Crystal	Case	Theory	Remark	Stable charge across the gap of Si [e]
Si dangling bond (backed by three Si) with added H near the interface of nitrided SiO2 on Si(001)	1.4 Å into the Si from interface 1	HSE06	one site in one model; shallow levels aren't counted; a lower structure may be missing	0.00
oxygen vacancy near the interface of silicon (001) with Si4O5N2	2.8 Å into the amorphous Si4O5N2 from interface 1, at a site bonded to 2 Si	HISS	one site in one model; shallow levels aren't counted; includes a wider rearrangement of the stack	0.00